At the PBEsol level, a sulfur-on-arsenic substitution (site 5 of 6) in monoclinic Ga2AlAs3 [Cm, monoclinic] (4.17% S) shows an a of 20.88 Å, a unit-cell edge length b of 4.034 Å, a lattice constant c of 6.979 Å, an average distance from the impurity site to the 4 nearest atoms of 2.477 Å and a relative change in mean atomic volume of 0.273 %.

At the r2SCAN level, a bismuth-on-tin substitution in tetragonal ordered Sn0.5Si0.5O2 [P-421m, tetragonal] (1 in 4) shows an a of 4.502 Å, a lattice constant c of 6.026 Å, an average distance from the impurity site to the 6 nearest atoms of 2.162 Å and a relative change in mean atomic volume of 3.371 %.

At the PBE level, face-centered cubic technetium shows an a of 3.868 Å, a crystal density of 11.23 g/cm3, an average distance from each atom to its closest neighbor of 2.735 Å and an average distance from Tc to its 12 nearest neighbors of 2.735 Å. When Tc (hexagonal, P63/mmc) is measured, the density is 11.5 g/cm³ (293.15 K).

According to PBEsol, an antimony-on-lead substitution in rhombohedral ordered PbS0.5Se0.5 [R-3m, rhombohedral] (under +1.5% of biaxial strain in the (0001) plane ({111} on the underlying cubic axes), 1 in 14) has an a of 4.308 Å, a lattice constant c of 20.39 Å, an average distance from the impurity site to the 6 nearest atoms of 2.848 Å and a relative change in mean atomic volume of -0.861 %.

According to PBEsol, a germanium-on-indium substitution (next to 1 Bi and 3 Sb) in trigonal In3SbBi2 [P3m1, trigonal] (16.7% Ge) has an a of 4.721 Å, a lattice constant c of 11.23 Å, an average distance from the impurity site to the 4 nearest atoms of 2.775 Å and a relative change in mean atomic volume of -1.749 %.

According to PBEsol, a nitrogen-on-oxygen substitution (site 3 of 4) in trigonal ordered Zn2Ge0.5Si0.5O4 [P3m1, trigonal] (1 in 16) has an a of 5.966 Å, a lattice constant c of 4.959 Å, an average nearest-neighbor distance at the doped site of 1.723 Å and a relative change in mean atomic volume of -0.230 %.

According to PBE, a titanium-on-thallium substitution (site 2 of 3) in tetragonal Tl6Sb5Bi [P-4m2, tetragonal] (1 in 12) has an a of 4.817 Å, a lattice constant c of 20.29 Å, an average distance from the impurity site to the 4 nearest atoms of 2.706 Å and a relative change in mean atomic volume of -1.536 %.

At the r2SCAN level, a germanium-on-silicon substitution (10-fold site) in rhombohedral CoNiSi4 [R-3m, rhombohedral] (1 in 16) shows an a of 3.781 Å, a lattice constant c of 18.55 Å, an average distance from the impurity site to the 10 nearest atoms of 2.544 Å and a relative change in mean atomic volume of 0.968 %.

According to PBEsol, Ti2Mo2CN [Imm2] has an a of 4.179 Å, a unit-cell edge length b of 4.201 Å, a lattice constant c of 8.367 Å, a crystal density of 7.091 g/cm3, an average distance from each atom to its closest neighbor of 2.030 Å and a shortest interatomic distance d_min of 1.989 Å.

At the PBEsol level, rhombohedral LiScTeSe [R3m, rhombohedral] shows an a of 4.446 Å, a lattice constant c of 19.79 Å, a crystal density of 3.801 g/cm3, an average distance from each atom to its closest neighbor of 2.628 Å, an average distance from Te to its 4 nearest neighbors of 2.658 Å and an average distance from Se to its 4 nearest neighbors of 2.635 Å.

At the PBE level, monoclinic HfTi2GeO8 [P2/m, monoclinic] shows an a of 4.646 Å, a unit-cell edge length b of 3.037 Å and a lattice constant c of 9.329 Å.

According to PBE, a sulfur-on-selenium substitution in a sheet of ordered AlTe0.5Se0.5 (1 in 12) has an a of 3.941 Å, a height difference Δz between the highest and lowest atoms of 5.095 Å, an average distance from the impurity site to the 3 nearest atoms of 2.395 Å and an areal strain based on area per atom of -0.410 %.

At the PBEsol level, CuPt-ordered In0.5Al0.5P [R3m, rhombohedral] (under -2.4% of biaxial strain in the (0001) plane ({111} on the underlying cubic axes)) shows an a of 3.913 Å and a lattice constant c of 19.95 Å.

At the PBE level, tetragonal CsBr (cesium bromide) [I4/mmm, tetragonal] (under -1.5% of biaxial strain in the (001) plane) shows an a of 5.145 Å and a lattice constant c of 7.433 Å.

At the PBE level, Sn substituting for Al (site 1 of 5) in InAl5P6 [P1] (1 in 10) shows an a of 3.979 Å, a unit-cell edge length b of 6.454 Å, a lattice constant c of 10.55 Å, an average distance from the impurity site to the 4 nearest atoms of 2.606 Å and a relative change in mean atomic volume of 2.416 %.

At the PBE level, Li5TiP3 [P-1] shows an a of 5.874 Å, a unit-cell edge length b of 7.156 Å and a lattice constant c of 8.228 Å.